Calculated properties

When WMnP2 (P63/mmc, #194) is calculated with WC, the computed band-gap energy is 0.00 eV.
We ran HSE on paratellurite (TeO2) (+3% biaxial strain in the (001) plane, other dimensions held) and found that its computed band-gap energy is 3.91 eV. Experimentally, unstrained TeO2 (α, P41212) has an optical gap of 3.75 eV.
We ran HSE06+D3(BJ) on Ag2TeCl6 (R-3, #148) (+1% biaxial strain in the (11-20) plane) and found that its computed band-gap energy is 3.49 eV.
We ran SCAN on BaTiIrGa (F-43m) (remark: doubtful: the gap is so narrow that the bands may be crossed or inverted) and found that its computed band-gap energy is 0.11 eV.
When C8H6F4 (P-1, #2) is calculated with rVV10, the computed band-gap energy is 3.40 eV.
When simple cubic P is calculated with r2SCAN+D3(BJ), the computed band-gap energy is 0.00 eV. Experiment gives P (black phosphorus, Cmce) a band gap of 0.31 eV (single crystal, direct, bulk).
When Al9Rh5Cu (R3, #146) (at 3 GPa) is calculated with LDA, the computed band-gap energy is 0.00 eV.
When CaBr2 (R-3m, #166) (on the lattice of SrBr2) is calculated with HSE, the computed band-gap energy is 5.24 eV.
We ran BEEF-vdW on CoPtFeMn (Imm2, #44) (-1.2% uniaxial strain along [100]) and found that its computed band-gap energy is 0.00 eV.
When Nb2CSe2 (P-3m1, #164) is calculated with vdW-DF3-opt2, the computed band-gap energy is 0.00 eV.
We ran GGA-PBEsol on Co4Ir3 (R3m, #160) and found that its computed band-gap energy is 0.00 eV.
We ran PBEsol+DMFT on AlCuNiSc (P-3m1, #164) and found that its computed band-gap energy is 0.00 eV.
We ran HSE on PbZn4S3Se2 (R3m) and found that its computed band-gap energy is 1.43 eV.
We ran r²SCAN on La3POS2 (C2/m, #12) and found that its computed band-gap energy is 1.20 eV.
When Na2Zn2GeSn (P-6m2, #187) is calculated with HSE, the computed band-gap energy is 0.00 eV.
We ran AM05 on MoSrS4 (I41/amd, #141) and found that its computed band-gap energy is 1.10 eV.